Calculated properties

4H-silicon carbide, N in an interstitial position next to a C self-interstitial, polytype 4H, defect charge -1, C position with 4-fold Si coordination at 1.89 Å | r²SCAN (remark: such values missed their lab check; the frozen core may make Si's shifts 10 to 20% too large) | Si 2p XPS binding energy shift from the pristine host (initial-state approximation, one atom 3.3 Å away from the defect center) -0.71 eV
diamond cubic Si (Fd-3m), Ge on Si's site next to a vacancy of Si, charge 0 | r²SCAN (remark: such values missed their lab check; the ground state's spin is unsure; one k-point can split like atoms by about 0.3 eV; the frozen core may make Si's shifts 10 to 20% too large) | Si 2p XPS binding energy shift from the pristine host (initial-state approximation, one atom 5.0 Å away from the defect center) -0.14 eV
beta-silicon nitride, Au in an interstitial position, charge state +1 | r²SCAN (remark: such values missed their lab check; the frozen core may make Si's shifts 10 to 20% too large) | initial-state Si 2p BE shift vs. the perfect crystal (avg. of 3 atoms, 2.7 Å from defect center) 0.74 eV | initial-state Si 2p BE shift vs. the perfect crystal (avg. of 3 atoms, 3.1 Å from defect center) 0.65 eV